DFT results

RaSrPo2 (space group R-3m); HSE06; calculated least direct gap: 2.21 eV; calculated band gap with spin-orbit coupling: 1.39 eV; calculated least direct gap with spin-orbit coupling: 1.41 eV
SrNi(CN)4·5H2O (space group C2/m); HSE06; calculated least direct gap: 3.77 eV; calculated band gap with spin-orbit coupling: 3.76 eV
Na3Cr3SnO8 (space group R-3m); r2SCAN+U; calculated least direct gap: 3.40 eV; calculated band gap with spin-orbit coupling: 3.30 eV
CsTl2PbBr5 (space group Immm); HSE06; calculated least direct gap: 3.06 eV; calculated band gap with spin-orbit coupling: 2.36 eV; calculated least direct gap with spin-orbit coupling: 2.36 eV
ordered BeSn0.5Si0.5P2 (space group I-4); HSE06; calculated least direct gap: 1.91 eV; calculated band gap with spin-orbit coupling: 1.60 eV; calculated least direct gap with spin-orbit coupling: 1.88 eV
Mg2InPN4 (space group Pmn21); GW (G₀W₀@r2SCAN); calculated least direct gap: 3.66 eV; quasiparticle weight at valence top: 0.78; quasiparticle weight at conduction bottom: 0.82; calculated band gap with spin-orbit coupling: 3.63 eV; calculated least direct gap with spin-orbit coupling: 3.66 eV
BiB4O6(OH)3 (space group P-1); r2SCAN+rVV10; calculated least direct gap: 5.11 eV; calculated band gap with spin-orbit coupling: 4.25 eV
CuPO4 (space group I-4); HSE06; calculated least direct gap: 2.27 eV; calculated band gap with spin-orbit coupling: 1.77 eV
Sn(AsO4)F (space group Pnma); HSE06; calculated least direct gap: 4.16 eV; calculated band gap with spin-orbit coupling: 4.16 eV; calculated least direct gap with spin-orbit coupling: 4.16 eV
YPuO4 (space group P4/mmm); r2SCAN; calculated least direct gap: 0.76 eV; calculated band gap with spin-orbit coupling: 0.51 eV
BaCdSn2F8 (space group P2/m); r2SCAN+rVV10; calculated least direct gap: 3.50 eV; calculated band gap with spin-orbit coupling: 3.12 eV
RbPb2Ta3O10 (space group P4/mmm); HSE06; calculated least direct gap: 4.11 eV; calculated band gap with spin-orbit coupling: 3.13 eV; calculated least direct gap with spin-orbit coupling: 4.08 eV
BiFeSbO6 (space group P-3); HSE06; calculated least direct gap: 1.47 eV; calculated band gap with spin-orbit coupling: 1.10 eV
La2CuPdO6 (space group R-3); HSE06; calculated least direct gap: 1.19 eV
Cs2RbTbCl6 (space group P2_1/c); r2SCAN+rVV10 (remark: 4f levels left out); calculated least direct gap: 5.97 eV
C8H6N4O8 (space group P2_1/c); HSE06; calculated least direct gap: 4.86 eV; calculated band gap with spin-orbit coupling: 4.84 eV